DFT results

SrMgIrGe2 in I-4m2, neutral Ge-on-Ir antisite, 25-atom cell by DFT-PBEsol => N(E) within ~0.4 eV of E_F 0.437 states/eV per atom
orthorhombic ordered Sn0.5SiGe1.5C in #25 by SCAN => N(E) within ~0.4 eV of E_F 0.272 states/eV per atom
Rh3Cu in I4/mmm, neutral Cu-on-Rh antisite (site 1 of 2), 32-atom cell by DFT (r2SCAN) => N(E) within ~0.4 eV of E_F 1.174 states/eV per atom
Mn7Co in Fm-3m, Ga substituting for Co, 1 in 4 by DFT-PBEsol (remark: doubtful) => N(E) within ~0.4 eV of E_F 1.265 states/eV per atom, spin polarisation of the electronic states near the Fermi level 6.08 %, M_tot per cell 6.199 Bohr magnetons, largest atomic spin magnetic moment 1.089 Bohr magnetons